Simulation summary

1. isolated neutral Cr–Ta atom pair, lowest-lying state found, classical elastic scattering, repulsive part of the interaction, vs. relative kinetic energy: scalar-relativistic LDA (remark: not checked against measurements) cross section for momentum transfer at an energy of 100 eV 3.74 Å², cross section for momentum transfer at an energy of 300 eV 2.52 Å², cross section for momentum transfer at an energy of 1000 eV 1.49 Å², cross section for momentum transfer at an energy of 3000 eV 0.815 Å²